Te2SeSO8 [Cm], -0.8% uniaxial strain along [100]
functional: r2SCAN
m_e*: 0.57 m₀

rhombohedral ZnHgMg2Te4 [R3m, #160]
functional: r2SCAN
m_e*: 0.11 m₀

AgInSnTe4 [I-4]
functional: r2SCAN
m_e*: 0.12 m₀

GaB7N8 [Imm2]
functional: r²SCAN+D3(BJ)
m_e*: 0.62 m₀

monoclinic Ga4In3PAs6 [Cm, #8]
functional: r2SCAN
m_e*: 0.04 m₀

tetragonal ZnNa2SiSe4 [I-4, #82], P = 6 GPa
functional: vdW-DF
m_e*: 0.23 m₀

3R-Lu2CCl2, +2% [1-100] uniaxial strain
functional: rev-vdW-DF2
remark: doubtful
m_e*: 0.45 m₀

rhombohedral NbScCaBaO6 [R3, #146]
functional: HSE06
remark: doubtful
m_e*: 1.80 m₀

C8H6BrN [P-1]
functional: r²SCAN+D3(BJ)
m_e*: 3.41 m₀

orthorhombic GaMnSi [Pnma, #62]
functional: r2SCAN
remark: doubtful
m_e*: 0.93 m₀

orthorhombic KFr3Br4 [Cmmm, #65], -1.5% [010] uniaxial strain
functional: r2SCAN
m_e*: 0.36 m₀

SiCl3At [Pmn21], on the lattice of SiBr3At
functional: HSE06+D3
m_e*: 0.76 m₀

triclinic C20H46N2O2Zn2 [P-1, #2]
functional: r²SCAN+D3(BJ)
remark: doubtful: the cell isn't fully relaxed
m_e*: 1.13 m₀

monoclinic LaKSiSe2S2 [P21, #4]
functional: SCAN+rVV10
m_e*: 1.52 m₀

orthorhombic SnTiLi8O8 [Amm2, #38]
functional: PBEsol
m_e*: 0.74 m₀

orthorhombic Ag2Cs4AsSb [Amm2, #38]
functional: mBJ
remark: doubtful
m_e*: 0.56 m₀

orthorhombic GaZnF5 [Immm, #71], +3% strain along [100], no Poisson relaxation
functional: PBEsol+D3(BJ)
m_e*: 0.42 m₀

monoclinic B2SbAs [Cm, #8], +2% [100] uniaxial strain
functional: GLLB-SC
m_e*: 0.28 m₀

triclinic C6H5FN2 [P-1, #2]
functional: r²SCAN+D4
remark: doubtful
m_e*: 5.07 m₀

orthorhombic Si2H6O2S [Cmcm, #63]
functional: HSE06+D3
remark: doubtful: two programs disagree under rVV10
m_e*: 0.97 m₀

monoclinic C16Co3CrNO14 [P21/m, #11], P = 6 GPa
functional: r²SCAN+rVV10
remark: doubtful
m_e*: 9.32 m₀

orthorhombic C26H18N4Ni [Cmc21, #36]
functional: r2SCAN
m_e*: 2.15 m₀

rhombohedral magnesium nitride chloride [R-3m, #166]
functional: GLLB-SC
m_e*: 0.30 m₀

3R-gallium(II) selenide, +1% [11-20] uniaxial strain
functional: r²SCAN+D3(BJ)
m_e*: 0.14 m₀
observed: unstrained GaSe (phase not stated): electron mass = 0.3 m_e (along c, direct-gap conduction band minimum)

monoclinic Ge7Si5 [Pm, #6]
functional: SCAN
remark: doubtful
m_e*: 0.26 m₀

monoclinic Pt2Fe2Zr4SbAs3 [C2, #5], (100) plane strained biaxially by -3%
functional: PBEsol
remark: doubtful
m_e*: 0.60 m₀

monoclinic Zn2Ba2PAsO [Cm, #8]
functional: HSE06
m_e*: 0.30 m₀

cubic AlTlCs2Cl6 [Fm-3m, #225], (111) plane strained biaxially by +0.75%
functional: GLLB-SC
remark: doubtful
m_e*: 0.51 m₀

orthorhombic PbH3Br [Cmc21, #36], P = 5 GPa
functional: r2SCAN
m_e*: 0.29 m₀

tetragonal AlB4N5 [I-4, #82], +3% strain along [001], no Poisson relaxation
functional: TASK
m_e*: 0.39 m₀

orthorhombic Zr2N2Te [Immm, #71]
functional: PBEsol
remark: doubtful: the gap is so narrow that the bands may be inverted
m_e*: 0.30 m₀

triclinic C12H4F4Cl2Se2 [P-1, #2]
functional: HSE06+D3
remark: doubtful
m_e*: 3.77 m₀